Calculated properties

crystal & symmetry & case & functional & remark & result & experiment \\
\hline
In$_3$As$_2$Sb(11$\bar{2}$0) & No. 156 & 6.6 Å film & HSE03 & - & ionization potential 5.08 eV & - \\
MoN & No. 194 & - & DFT (PBE) & doubtful: it includes the strain energy of another functional's geometry & formation enthalpy -0.60 eV per atom & MoN (phase not stated): formation enthalpy = -70 kJ/mol \\
1T-TiSe$_2$ & - & 2D slab, 1 layer & PBE+D3(BJ) & - & electron work function 5.29 eV & - \\
Mo$_2$WNbS$_8$ & No. 1 & substitutional phosphorus impurity at the sulfur site (site 6 of 8), 1 in 16 & PBE+D3(BJ) & - & a-axis lattice constant 3.191 Å; unit-cell parameter b 5.532 Å; unit-cell edge length c 12.33 Å; ⟨d⟩ from the doped site to its 3 NNs 2.433 Å; relative change in volume per atom -0.403 % & - \\
trigonal Te(10$\bar{1}$1) & - & 11.6 Å film & DFT (PBEsol) & - & electron work function 5.20 eV & Te (P3121): work function = 4.7 eV (contact potential) \\
GeSb$_2$Te$_4$ & No. 160 & - & DFT (r2SCAN) & - & theoretical E$_g$ (direct) 0.281 eV & - \\
ordered Zr$_{0.5}$Ti$_{0.5}$N(11$\bar{2}$0) & No. 187 & 9.2 Å film & DFT-LDA & - & D(E) averaged from about 0.2 eV below to about 0.2 eV above E$_F$ 0.533 states/eV per atom & - \\
TaNbC2 & C2/m & - & DFT (PBE) & - & D(E) averaged from about 0.4 eV below to about 0.4 eV above E$_F$ 0.315 states/eV per atom & - \\